Computed values

Q: What does r2SCAN+SOC give for a neutral Ir-on-Al antisite in Ta2IrAl3 in P63/mmc (36-atom cell, from the pure elements) (remark: doubtful: it includes the strain energy of another functional's geometry)?
A: The formation energy is -0.2 eV.

Task: estimate the vdW-DF2 result for a neutral vacant Au site in hexagonal LaAuBi in No. 194 (36-atom cell, from the pure elements) (remark: doubtful: it includes the strain energy of another functional's geometry).
Answer: formation energy 0.1 eV

Q: What does r²SCAN give for neutral N at an interstitial site in orthorhombic IrRh2CoO8 in No. 65 (24-atom cell, from the pure elements) (remark: doubtful: it includes the strain energy of another functional's geometry)?
A: The formation energy is 4.1 eV.

Task: estimate the PET-OMat-S (machine-learned potential) result for a neutral Se interstitial in hexagonal YTlSeTe in No. 187 (32-atom cell, from the pure elements).
Answer: formation energy 0.4 eV